DFT-HSE06 gives barium aluminum tantalate (Ba$_{2}$AlTaO$_{6}$) (space group Fm-3m) (temperature: 300) a lattice thermal conductivity in its best direction at 300 K by the Boltzmann equation in HSE06 of 8.16 W/(m K), a mean lattice thermal conductivity with one isotope of each element at 300 K by the Boltzmann equation in HSE06 of 8.20 W/(m K), a share of the heat-carrying phonons' scattering that is by four-phonon collisions at 300 K by the Boltzmann equation in HSE06 of 4.5 %, a free path beyond which half of the heat is carried at 300 K by the Boltzmann equation in HSE06 of 43.3 nm, a lattice thermal conductivity along a at 300 K by the Boltzmann equation in HSE06 of 8.16 W/(m K) and a lattice thermal conductivity along b at 300 K by the Boltzmann equation in HSE06 of 8.16 W/(m K).

DFT-HSE06 predicts that YAlTeO$_{6}$ (space group P312) (temperature: 300) has a lattice thermal conductivity in its best direction at 300 K by the Boltzmann equation in HSE06 of 13.80 W/(m K), a mean lattice thermal conductivity with one isotope of each element at 300 K by the Boltzmann equation in HSE06 of 12.83 W/(m K), a share of the heat-carrying phonons' scattering that is by four-phonon collisions at 300 K by the Boltzmann equation in HSE06 of 2.7 %, a free path beyond which half of the heat is carried at 300 K by the Boltzmann equation in HSE06 of 48.0 nm, a lattice thermal conductivity along a at 300 K by the Boltzmann equation in HSE06 of 13.80 W/(m K) and a lattice thermal conductivity along b at 300 K by the Boltzmann equation in HSE06 of 13.80 W/(m K).